DFT results

According to AM05, Na2BeGeSe4 in I-4 has a hole effective mass (harmonic mean over directions) of 0.495 mₑ.

At the r²SCAN level, Pb3SSeTe in C2/m shows a hole effective mass (harmonic mean over directions) of 0.158 mₑ.

At the PBEsol level, weberite Na2NiCrF7 (remark: doubtful) shows a hole effective mass (harmonic mean over directions) of 5.957 mₑ.

At the mBJ level, Cs5AuP2 in R-3m shows a hole effective mass (harmonic mean over directions) of 0.935 mₑ.

According to r²SCAN+D3(BJ)-ATM, SrTcO3 in C2/m (remark: doubtful) has a hole effective mass (harmonic mean over directions) of 2.279 mₑ.

At the r²SCAN level, ordered Sc0.3In0.1Ga0.2Al0.4N in C2 (remark: doubtful) shows a hole effective mass (harmonic mean over directions) of 1.220 mₑ.

At the r²SCAN+rVV10 level, Sb6STe8 in Cm shows a hole effective mass (harmonic mean over directions) of 0.169 mₑ.

At the PBEsol level, Rb2K2BeAs2 in R-3m shows a hole effective mass (harmonic mean over directions) of 1.645 mₑ, a polycrystalline shear modulus in the Voigt-Reuss-Hill approximation of 6.39 GPa, a Young's modulus (Voigt–Reuss–Hill average) of 16.96 GPa, an elastic modulus C11 of 28.49 GPa and an elastic modulus C12 of 10.25 GPa.

At the PBEsol level, Sr2SnO4 in Cmce (remark: doubtful) shows a hole effective mass (harmonic mean over directions) of 4.323 mₑ.

According to SG4, Mg2C in Fm-3m has a hole effective mass (harmonic mean over directions) of 0.328 mₑ, a polycrystalline shear modulus in the Voigt-Reuss-Hill approximation of 83.76 GPa, a Young's modulus (Voigt–Reuss–Hill average) of 194.8 GPa, an elastic modulus C11 of 287.2 GPa, an elastic modulus C12 of 0.77 GPa and an elastic modulus C44 of 57.58 GPa.

At the PBEsol+D3 level, a sheet of BiSbSeTe2 in R-3m (3 layers) shows a hole effective mass (harmonic mean over directions) of 0.388 mₑ.

At the SOGGA level, LiAgSb2O4 in Pm (remark: doubtful) shows a hole effective mass (harmonic mean over directions) of 3.304 mₑ.

According to HSE06, Ba2SbH in P4/nmm has a hole effective mass (harmonic mean over directions) of 0.358 mₑ.

At the r²SCAN level, Rb2Na2Pb4Sb3As in Cm shows a hole effective mass (harmonic mean over directions) of 0.394 mₑ, a polycrystalline shear modulus in the Voigt-Reuss-Hill approximation of 11.74 GPa, a Young's modulus (Voigt–Reuss–Hill average) of 29.82 GPa, a frequency of the highest optical mode at Γ in the computed cell of 165.2 cm⁻¹, an excess enthalpy over a mechanical mixture of P3m1 RbNaPb2As2 and P3m1 RbNaPb2Sb2 of 3.816 meV per atom and a Poisson's ratio (Hill) of 0.270.

At the rVV10 level, a sheet of PoBiBr in P3m1 (1 layer) shows a hole effective mass (harmonic mean over directions) of 0.320 mₑ.

According to r²SCAN+rVV10, ordered In0.8Al0.1Ga0.1P0.6Sb0.4 in C2 has a hole effective mass (harmonic mean over directions) of 0.092 mₑ.

At the TASK level, Nb2Sn3S6Se4 in Cm (remark: doubtful: the gap is so narrow that the bands may be inverted) shows a hole effective mass (harmonic mean over directions) of 0.672 mₑ.

According to r²SCAN+D3(BJ), MgZn4Se4Te in Cm (remark: doubtful) has a hole effective mass (harmonic mean over directions) of 0.347 mₑ.

According to PBEsol, Li4SO3H4 in Pm has a hole effective mass (harmonic mean over directions) of 1.128 mₑ and a frequency of the highest optical mode at Γ in the computed cell of 3596 cm⁻¹.

At the rVV10 level, a freestanding sheet of Ge6SnSe8 in R-3 (1 layer) shows a hole effective mass (harmonic mean over directions) of 0.857 mₑ.

At the LDA level, a freestanding sheet of Mg2Al2Se3Te2 in P-3m1 (2 layers) shows a hole effective mass (harmonic mean over directions) of 0.599 mₑ.

At the r²SCAN+D3(BJ) level, a sheet of WMo4Se10 in Cm (2 layers) shows a hole effective mass (harmonic mean over directions) of 1.304 mₑ.

According to r²SCAN+rVV10, RbIrPoO6 in P312 (remark: doubtful) has a hole effective mass (harmonic mean over directions) of 0.847 mₑ.

According to PBEsol, ordered SnGe0.5Si1.5N4 in Cc (remark: doubtful) has a hole effective mass (harmonic mean over directions) of 1.484 mₑ.

At the WC level, LaYGa2O6 in R32 (remark: doubtful) shows a hole effective mass (harmonic mean over directions) of 1.165 mₑ.

According to TM, RbVCl6 in C2/m (remark: doubtful) has a hole effective mass (harmonic mean over directions) of 3.620 mₑ.

At the BEEF-vdW level, a freestanding sheet of InSbTe3 in Pnma (4 layers) shows a hole effective mass (harmonic mean over directions) of 0.395 mₑ.

According to r²SCAN+rVV10, Sn2S3 in R-3 has a hole effective mass (harmonic mean over directions) of 0.794 mₑ.

According to PBEsol, CsCuS in Cmcm (remark: doubtful) has a hole effective mass (harmonic mean over directions) of 0.515 mₑ.

According to r²SCAN+D3(BJ), a freestanding sheet of ScSbS3 in P2_1/m (2 layers) has a hole effective mass (harmonic mean over directions) of 0.679 mₑ.

According to PBEsol, BaPbHfZrO6 in Cm has a hole effective mass (harmonic mean over directions) of 1.136 mₑ and a frequency of the highest optical mode at Γ in the computed cell of 803.5 cm⁻¹.

According to LDA, Ga2BN2As in Imm2 (remark: doubtful) has a hole effective mass (harmonic mean over directions) of 0.253 mₑ.